DFT-r2SCAN run on Ru3Sn7 (Im-3m) finished: unscreened Drude ħω_p = 2.79 eV, lowest bulk plasmon energy = 16.76 eV, absorptance averaged over the solar spectrum in the opaque limit = 49 %, luminous transmittance T_lum for a 10 nm thin film = 26 %, mean interband ε″ (800–2500 nm) = 31
DFT-r2SCAN run on In3Cu2Ca (Cmcm) finished: E_f = -0.2 eV atom⁻¹
r²SCAN+rVV10 run on CeAuBr6 (C2/m) finished: mean Bader effective charge QB of Ce = 2.02 e, mean Bader effective charge QB of Au = 0.45 e, mean Bader effective charge QB of Br = -0.41 e
DFT-r2SCAN run on Ga3PdLa2Ge4 (P-4m2) finished: absorptive part of the interband relative permittivity at 0.5 eV = 77, absorptive part of the interband relative permittivity at 0.75 eV = 40, absorptive part of the interband relative permittivity at 1 eV = 37, absorptive part of the interband relative permittivity at 1.25 eV = 36, absorptive part of the interband relative permittivity at 1.5 eV = 30, absorptive part of the interband relative permittivity at 2 eV = 26